Computed values

At the r2SCAN meta-GGA level, Mg2HgAs2 (space group P3m1) shows a median photon energy of the optical transitions of 2.833 eV.
At the HSE06+BSE level, antifluorite Mg2C shows a median photon energy of the optical transitions of 4.245 eV.
At the M08-SO level, BaSrCd2Bi2H2 (space group P4mm) (1 + 1 superlattice) shows a median photon energy of the optical transitions of 5.445 eV.
According to r2SCAN meta-GGA, InN (space group P42/mnm) has a median photon energy of the optical transitions of 3.805 eV.
According to r2SCAN meta-GGA, KNaTe (space group P4/nmm) has a median photon energy of the optical transitions of 5.324 eV.
According to SCAN+rVV10, TiSnO4 (space group P2/c) (1 + 1 superlattice) has a median photon energy of the optical transitions of 6.976 eV.
According to DFT (PBEsol), Mg3ZnSe2S2 (space group Pm) (2 + 2 superlattice) has a median photon energy of the optical transitions of 6.075 eV.
At the DFT (PBEsol) level, KInO2 (space group P63/mmc) shows a median photon energy of the optical transitions of 7.801 eV.